r²SCAN gives Na4TlCe3S8 (space group R-3m) a number of electrons in occupied 3p states per S atom of 4.8 and an E_F-referenced center of mass of the occupied S 3p partial DOS of -2.56 eV.